Computed values

With HSE06, we obtain for Pd₂Ni₂Zr₂HfSb₄ (space group Pm, No. 6) a calculated band gap with spin-orbit coupling of 0.00 eV.
With r2SCAN, we obtain for IrFe₃Hf₂ (space group P6₃/mmc, No. 194) a calculated band gap with spin-orbit coupling of 0.00 eV.
With r2SCAN, we obtain for Pd₇HfP₂ (space group I4/mmm, No. 139) a calculated band gap with spin-orbit coupling of 0.00 eV.
With r2SCAN, we obtain for PtMn₂Zr₃ (space group P4/mmm, No. 123) a calculated band gap with spin-orbit coupling of 0.00 eV.
Calculations on MgIrCuGa (space group F-43m) with r2SCAN yield a calculated band gap with spin-orbit coupling of 0.00 eV.
Calculations on IrRuMg₄La₂ (space group Amm2, No. 38) with r2SCAN yield a calculated band gap with spin-orbit coupling of 0.00 eV.
With r2SCAN, we obtain for Rh₅TaMg₄ (space group P4/mmm, No. 123) a calculated band gap with spin-orbit coupling of 0.00 eV.
With HSE06, we obtain for Mo₆NiTe₈ (space group P1, No. 1) a calculated band gap with spin-orbit coupling of 0.00 eV.
With r2SCAN, we obtain for Zn₃Au₂Hf (space group P6/mmm, No. 191) a calculated band gap with spin-orbit coupling of 0.00 eV.
With r2SCAN+rVV10, we obtain for ScTe (space group Fm3̄m, No. 225) a calculated band gap with spin-orbit coupling of 0.00 eV.
With r2SCAN, we obtain for Al₆AuGd₂Si₄ (space group R3̄m, No. 166) a calculated band gap with spin-orbit coupling of 0.00 eV.
Calculations on AlGa₄Pt₃La₂ (space group P4̄m2, No. 115) with r2SCAN yield a calculated band gap with spin-orbit coupling of 0.00 eV.